12H-Ba₆Mn₂Na₂O₁₇Ru₂ / r²SCAN+U / Mn–O nearest-neighbor distance 1.67 angstrom / Ru–O nearest-neighbor distance 1.88 angstrom / Na–O nearest-neighbor distance 2.24 angstrom / Ba–O nearest-neighbor distance 2.62 angstrom
monoclinic Cu₃GeS₂Se₂ (C2, monoclinic) / r²SCAN / Cu–S nearest-neighbor distance 2.25 angstrom / Ge–S nearest-neighbor distance 2.28 angstrom / Cu–Se nearest-neighbor distance 2.39 angstrom
LiSrUBr6 (P-31c) / r²SCAN+U / Li–Br nearest-neighbor distance 2.78 angstrom / U–Br nearest-neighbor distance 2.93 angstrom / Sr–Br nearest-neighbor distance 3.07 angstrom
tetragonal CaHfRh₂ (P4/mmm, tetragonal) / r²SCAN / Hf–Rh nearest-neighbor distance 2.75 angstrom / Ca–Rh nearest-neighbor distance 3.05 angstrom